DFT results

Formula & Symmetry & System & Functional & Result \\
\hline
gallium selenide & - & atomically thin sheet & HSE06@PBE & calculated band gap Eg 3.01 eV \\
CdHg5Te6 & C2 & - & DFT-LDA & conduction-band effective mass 0.28 m0 \\
TiMoN2 & P-3m1 & at 15 GPa & GGA-PBEsol & lowest optical phonon frequency at Γ (imaginary shown as negative) 251.2 cm^-1 \\
HfSnS2Se2 & P3m1 & -1.5% uniaxial strain along [11-20] & HSE06 hybrid DFT & calculated direct band gap 2.096 eV \\